First-principles data

According to PBEsol ΔSCF on r²SCAN+rVV10 geometries, a surface Ti atom (bonded to 5 N, and to O of the adsorbate; 0.2 Å above the adsorbate-free surface's top heavy atom) beside intact adsorbed MeCHO on bare TiN(100) (coverage 0.86 per nm²) (remark: its lab check passed, but had no case like this; its calibration, in a metal, may not carry over) has a Ti 2p3/2 core-level binding energy (CLBE, Fermi-level reference, aligned to one measured peak) of 455.38 eV.